Computed values

Q: What does r²SCAN give for Au<sub>3</sub>Sn<sub>2</sub>Sb<sub>2</sub> [C2/m]?
A: The lowest zone-centre optic mode frequency (negative when imaginary) is 32.62 cm^-1.

Q: What does PET-MAD-S 1.6 (machine-learned potential) give for an As<sub>i</sub>[0] center in Ga<sub>6</sub>AlAsSb<sub>6</sub> [R3m] (42-atom supercell, elemental reference states)?
A: The ΔE<sub>f</sub> is 2.3 eV.

Q: What does revTPSS give for LiAlS<sub>2</sub> [I-42d]?
A: The hole conductivity effective mass (directional harmonic mean) is 0.734 m₀.

Task: estimate the GGA-PBEsol result for a Nb<sub>Ta</sub>[0] center in TiTaNbIr [F-43m] (32 atoms per supercell).
Answer: electronic density of states near the Fermi level (within about 0.4 eV) 0.770 states/eV per atom

Task: estimate the r²SCAN result for Ni substituting for Ge in MnCo2Ge [Fm-3m] (1 in 8).
Answer: lattice parameter along the a axis 5.680 Å, mean dopant–neighbour distance over the 8 closest atoms 2.443 Å and per-atom volume change ΔV/V<sub>0</sub> -0.278 %

Q: What does MS2 give for a Ti<sub>In</sub> center (11-fold site) in Pd<sub>2</sub>In<sub>3</sub> [P-3m1] (16.7% Ti-doped)?
A: The electronic density of states near the Fermi level (within about 0.4 eV) is 0.404 states/eV per atom.

Task: estimate the TASK result for an Ir<sub>Si</sub> center in α-FeSi<sub>2</sub> (on 1 of 16 sublattice sites).
Answer: electronic density of states near the Fermi level (within about 0.4 eV) 0.316 states/eV per atom

Q: What does PET-OMAD-S (machine-learned potential) give for Zr<sub>8</sub>N<sub>8</sub>Te<sub>3</sub>Se [Imm2]?
A: The Hill shear modulus is 68.60 GPa, the E<sub>VRH</sub> is 177.0 GPa, the ω<sub>max</sub>(Γ) of the simulation cell is 641.6 cm^-1, the Zr<sub>2</sub>N<sub>2</sub>Se–Zr<sub>2</sub>N<sub>2</sub>Te mixing energy (P63/mmc endmembers as reference) is 7.542 meV/atom, the ν (Hill average) is 0.290 and the longitudinal wave velocity of the polycrystalline aggregate is 5.858 km s⁻¹.

Q: What does HSE give for the (100) surface of InAlAsSb [Pmn2<sub>1</sub>] (6.5 Å thick)?
A: The CBM depth below vacuum is 4.1 eV.

Q: What does SOGGA give for the (101) surface of Pd<sub>5</sub>Cu<sub>4</sub> [I4/mmm] (6.7 Å thick)?
A: The electronic density of states near the Fermi level (within about 0.2 eV) is 1.023 states/eV per atom.

Task: estimate the r2SCAN+rVV10 result for a H<sub>i</sub>[0] center in LaAl<sub>3</sub>Ge<sub>2</sub> [P6<sub>3</sub>/mmc] (48 atoms per supercell).
Answer: electronic density of states near the Fermi level (within about 0.4 eV) 0.375 states/eV per atom

Q: What does r²SCAN give for a Sb<sub>Zn</sub> center (site 2 of 2) in 4H-ZnS [P6<sub>3</sub>mc] (6.25% Sb-doped)?
A: The lattice parameter along the a axis is 3.824 Å, the cell length c is 12.75 Å, the mean dopant–neighbour distance over the 4 closest atoms is 2.694 Å and the per-atom volume change ΔV/V<sub>0</sub> is 3.196 %.

Q: What does r²SCAN give for the (11-20) surface of Co<sub>3</sub>Al [P-6m2] (3.8 Å thick)?
A: The total magnetic moment per atom is 1.3 Bohr magnetons per atom.

Q: What does r²SCAN give for In substituting for Al (next to 9 Al and 3 Ni) in NiAl [P-3m1] (1 in 27)?
A: The electronic density of states near the Fermi level (within about 0.4 eV) is 0.708 states/eV per atom.

Task: estimate the r²SCAN result for the (010) surface of KAuSe [Cmcm] (4.1 Å thick).
Answer: CBM depth below vacuum 1.8 eV

Q: What does r2SCAN+SOC give for La substituting for Sc in ScRh4 [C2/m] (1 in 6)?
A: The substitution energy is 1.7 eV.

Q: What does GGA-PBEsol give for Nb<sub>4</sub>VW<sub>3</sub> [Cmmm]?
A: The electronic density of states near the Fermi level (within about 0.4 eV) is 0.949 states/eV per atom, the Hill shear modulus is 58.51 GPa, the E<sub>VRH</sub> is 161.9 GPa, the ω<sub>max</sub>(Γ) of the simulation cell is 272.8 cm^-1, the V<sub>5</sub>W<sub>3</sub>–Nb<sub>5</sub>W<sub>3</sub> mixing energy (Cmmm endmembers as reference) is 27.20 meV/atom and the ν (Hill average) is 0.383.

Task: estimate the HSE result for a Vac<sub>Pt</sub>[0] center in CaPt<sub>2</sub>O<sub>4</sub> [P4<sub>2</sub>/mmc] (28-atom supercell, elemental reference states) (remark: doubtful: it includes the strain energy of another functional's geometry).
Answer: ΔE<sub>f</sub> 4.2 eV

Task: estimate the WC result for the (100) surface of Nb<sub>6</sub>NiCu [I4/mmm] (4.6 Å thick) (remark: doubtful: it includes the strain energy of another functional's geometry).
Answer: surface energy per unit area 2.4 J m-2

Q: What does r²SCAN give for a Cd<sub>Zr</sub> center in baddeleyite (ZrO<sub>2</sub>) (on 1 of 8 sublattice sites)?
A: The lattice parameter along the a axis is 5.194 Å, the unit-cell edge length b is 5.255 Å, the cell length c is 5.334 Å, the mean dopant–neighbour distance over the 7 closest atoms is 2.282 Å and the per-atom volume change ΔV/V<sub>0</sub> is 1.453 %.

Task: estimate the r²SCAN result for Li2BaAsP [Fmm2].
Answer: atomic volume 21 A^3/atom

Q: What does HSE give for a neutral Si-on-Hf antisite in HfSiC2 [Pmc21] (32-atom cell)?
A: The average outward relaxation of the first-neighbor shell around the defect is -0.194 Å and the largest displacement of a host atom is 0.243 Å.

Task: estimate the MS0 result for a Vac<sub>Br</sub>[0] center (site 1 of 2) in KScIn<sub>2</sub>Br<sub>6</sub> [R3] (30-atom supercell, elemental reference states) (remark: doubtful: it includes the strain energy of another functional's geometry).
Answer: ΔE<sub>f</sub> 3.2 eV

Task: estimate the PBEsol+DMFT result for Hf4Zr2FeAs2 [Amm2].
Answer: largest lasting magnetic moment of any d shell in the paramagnetic regime 0.298 μB, maximum equal-time d-shell moment 1.765 μB and quasiparticle mass renormalization 1.091

Q: What does rVV10 give for a P<sub>S</sub> center (site 6 of 6) in HfTiS<sub>3</sub>Se [Cm] (on 1 of 18 sublattice sites)?
A: The substitution energy is 2.2 eV.

Task: estimate the GGA-PBEsol result for a neutral H vacancy in H4MnO2Br2 [C2/m] (36-atom cell, from the pure elements) (remark: not the ground state).
Answer: ΔE<sub>f</sub> 1.2 eV

Task: estimate the HSE result for a Vac<sub>Ni</sub>[0] center in IrNiGe<sub>2</sub>Si<sub>2</sub> [R-3m] (24-atom supercell, elemental reference states) (remark: doubtful: it includes the strain energy of another functional's geometry).
Answer: ΔE<sub>f</sub> 1.9 eV

Task: estimate the HSE result for the (11-20) surface of LuCuO<sub>2</sub> [R-3m] (6.8 Å thick).
Answer: avg. NN distance r<sub>NN</sub> 1.890 Å, slab thickness between the outermost nuclei 5.069 Å and minimum nearest-neighbour distance 1.807 Å

Q: What does GGA-PBEsol give for an Y<sub>Zr</sub> center in PbZrO<sub>3</sub> [Imma] (on 1 of 6 sublattice sites)?
A: The substitution energy is 2.2 eV.

Q: What does r²SCAN give for Pt13Ag3 [Amm2]?
A: The lattice parameter along the a axis is 7.921 Å, the unit-cell edge length b is 7.963 Å and the cell length c is 7.895 Å.

Task: estimate the HSE result for a Hg<sub>In</sub> center (site 3 of 3) in In<sub>6</sub>AlPSb<sub>6</sub> [P1] (on 1 of 12 sublattice sites).
Answer: calculated maximum bandgap in the neighbourhood of the Fermi energy 0.504 eV and calculated occupied-unoccupied gap 0.000 eV

Q: What does r2SCAN+D4 give for RbAuSeS<sub>2</sub> [C2/c]?
A: The calculated band gap is 1.8 eV.